Within HSE06 on r2SCAN+rVV10 geometries, an antiparallel bilayer of GaSe-type InTe in AbbA BaaB stacking (sites lettered from the bottom, anions in capitals) (remark: not checked against measurements) is found to have an energy of the top of the valence band measured from the vacuum level on the upper side, at 0.12 of the distance from Γ to K of -5.509 eV, a wavefunction weight on layer 1 from the bottom at the valence band edge E_v of 50 %, a wavefunction weight on layer 2 from the bottom at the valence band edge E_v of 50 %, a conduction band minimum at M relative to the top vacuum level of -3.814 eV, a projected weight of the lowest-energy conduction band state on layer 1 from the bottom of 50 % and a projected weight of the lowest-energy conduction band state on layer 2 from the bottom of 50 %. the AbbA BccB stacking configuration of a parallel GaS bilayer (at -2% biaxial strain, sites lettered from the bottom, anions in capitals) was studied in rev-vdW-DF2 (remark: not checked against measurements), where its VBM relative to the vacuum level above equals -6.271 eV and its E_C − E_vac,top equals -4.024 eV.